{"formula": "V_O in low-density a-InGaZnO4 (5.24 g/cm³)", "case": "168-atom sample no. 6", "xc": "HSE06 + transition-state theory with r2SCAN prefactors", "remark": "a learned potential made the glass; not checked against measurements; corrected for the glass's own relaxation", "log10 of the effective defect diffusivity in cm²/s at 100 °C, Fermi level at the conduction band minimum, including trapping at charge 0": -28.0, "log10 of the effective defect diffusivity in cm²/s at 200 °C, Fermi level at the conduction band minimum, including trapping at charge 0": -21.9, "log10 of the effective defect diffusivity in cm²/s at 300 °C, Fermi level at the conduction band minimum, including trapping at charge 0": -17.9, "log10 of the effective defect diffusivity in cm²/s at 400 °C, Fermi level at the conduction band minimum, including trapping at charge 0": -15.1}